- trigonal hafnium disulfide (HfS₂) (space group P-3m1, #164), 1T polytype, in tension along [10-10], other stresses relaxed: r²SCAN+rVV10 (remark: past the first instability in r2SCAN+rVV10) gap between the layers (at 15% tensile strain) 2.975 Å, gap between the layers (at 17.5% tensile strain) 2.957 Å, gap between the layers (at 20% tensile strain) 2.942 Å, gap between the layers (at 22.5% tensile strain) 2.931 Å, gap between the layers (at 25% tensile strain) 2.911 Å, gap between the layers (at 27.5% tensile strain) 2.888 Å